{"formula": "alpha-NaAlO2", "sg": "R-3m, No. 166", "xc": "SevenNet-0 (machine-learned potential)", "formation energy [eV per atom]": -2.6, "measured": "NaAlO2 (Pna21): formation enthalpy -273 kcal/mol (298 K)"}
{"formula": "Ge2BiSbTe5", "sg": "R3m, No. 160", "xc": "optB88-vdW", "formation energy [eV per atom]": -0.2}
{"formula": "RuNi3GeSi3", "sg": "Pm, No. 6", "xc": "MACE-MPA-0 (machine-learned potential)", "formation energy [eV per atom]": -0.5}
{"formula": "CoCu", "sg": "P4/nmm, No. 129", "xc": "r2SCAN", "remark": "doubtful: it includes the strain energy of another functional's geometry", "formation energy [eV per atom]": 0.1}